Compound & Space group & System & Functional & n$_{film}$(365 nm) & Im(ñ) of the film at 365 nm \\
\hline
Zr2Ru3SbAs & R3m & gap: HSE06, wavelength: 365, period: 100, width: 30, height: 150 & r²SCAN with the gap of HSE06, with independent particles & 3.97 & 2.76 \\